First-principles data

* reaction NiO(tmeda)* → Ni(tmeda)* + O* on Ni(111), tmeda: tetramethylethylenediamine: rev-vdW-DF2 (remark: the saddle has no imaginary mode on a rigid slab) r(Ni···O) of the scissile bond in the transition structure 2.33 Å, total net Bader charge of the adsorbed species in the TS geometry -0.26 e, zero-point vibrational energy correction to the forward reaction barrier -0.03 eV